tin zirconium lead oxide Sn₂ZrPbO₆ (P4/mmm, no. 123)
functional: PBE
ΔE_f: -1.50 eV/atom

Cr2WMoN4 (P3m1), +1.6% biaxial strain in the (0001) plane
functional: PBE
cell parameter a: 2.825 angstrom
unit-cell edge length c: 21.72 angstrom
calculated density: 9.732 g cm⁻³
mean distance to the closest neighbouring atom: 2.100 angstrom
minimum distance from N to its nearest neighbors: 2.054 angstrom
distance from N to its farthest first-shell neighbor: 2.213 angstrom

lead zinc sulfide PbZnS₂ (P6̄m2, no. 187)
functional: PW91
calculated minimum direct energy gap: 1.157 eV

BiSbTe₃ (R3̄m, no. 166), ε_[11̄00] = +1.5%, uniaxial
functional: PBE+D3(BJ)
atomic volume: 32.7 Å^3/atom